- ZrFeNiPd3 in R3m: r²SCAN (remark: doubtful: the cell and its end members may not have kept one structure) enthalpy of mixing ΔH_mix from the F-43m end members ZrFeNi4 and ZrFePd4 -14.82 meV atom⁻¹